Calculated properties

| crystal | space group | method | calculated minimum direct energy gap [eV] |
|---|---|---|---|
| Al2MgTe4 | R-3m, #166 | DFT-HSE06 | 1.46 |